Computed values

According to LDA, SnSiGe2 [P3m1] has an average DOS within approximately ±0.4 eV of the Fermi level of 0.091 states/eV per atom.

At the PBEsol level, Ca6BiSiN2 [Fm-3m] shows an average DOS within approximately ±0.4 eV of the Fermi level of 0.523 states/eV per atom.

According to PBE+D3(BJ), P_{Se} (next to 3 Zr) in ZrPtS2Se2 [P-3m1] (1 out of 16) has an average DOS within approximately ±0.4 eV of the Fermi level of 0.153 states/eV per atom.

At the r2SCAN level, TaNb3As2P2 [Pmm2] shows an average DOS within approximately ±0.4 eV of the Fermi level of 0.231 states/eV per atom.

At the optB88-vdW level, L11 PtCu shows an average DOS within approximately ±0.4 eV of the Fermi level of 0.515 states/eV per atom.

At the PBE level, neutral v_{N} in HfZrN2 [P-6m2] (36-atom simulation cell) shows an average DOS within approximately ±0.4 eV of the Fermi level of 0.270 states/eV per atom.

At the PBE+D3(BJ) level, Au3Bi3In2Sn [P3m1] shows an average DOS within approximately ±0.4 eV of the Fermi level of 0.407 states/eV per atom.

At the r2SCAN level, palladium (remark: doubtful: the average over energy may be far from the value at the Fermi level itself, and can even change the other way) shows an average DOS within approximately ±0.4 eV of the Fermi level of 1.511 states/eV per atom.

According to PBE, rock-salt lanthanum monoselenide has an average DOS within approximately ±0.4 eV of the Fermi level of 0.625 states/eV per atom.

According to LAK, S_{N} (site 4 of 4) in W3Mo5N8 [P-6m2] (with 12.5% sulfur) has an average DOS within approximately ±0.4 eV of the Fermi level of 0.455 states/eV per atom.

At the PBE level, C substituting for N (site 4 of 4) in TaMoN2 [P3m1] (25% C) (remark: doubtful: the average over energy may be far from the value at the Fermi level itself, and can even change the other way) shows an average DOS within approximately ±0.4 eV of the Fermi level of 0.387 states/eV per atom.

According to LDA, TaMoSSe3 [P3m1] (remark: doubtful) has an average DOS within approximately ±0.4 eV of the Fermi level of 0.365 states/eV per atom.